DFT results

- W5Si3 (space group I4/mcm), jump of one host W atom into a neighboring W vacancy, 2.47 Å jump with fractional vector 0, 0, -0.5, from the 4b W site to an equivalent one: PBEsol + a wind-force scattering model (remark: the same calculation in r2SCAN missed its lab check; its sign is often wrong in transition metals) K (= Z*w·ρ, j ∥ jump direction, negative along the electron flow) -174 μΩ·cm
- cubic molybdenum (Mo) (space group #229), exchange of a solute Cu atom with a neighboring Mo vacancy, migration path of 2.73 Å, initial-to-final site vector (0.5, 0.5, 0.5) in crystal coordinates: RPBE + a wind-force scattering model (remark: the same calculation in r2SCAN missed its lab check; its sign is often wrong in transition metals) K (= Z*w·ρ, j ∥ jump direction, negative along the electron flow) -43 μΩ·cm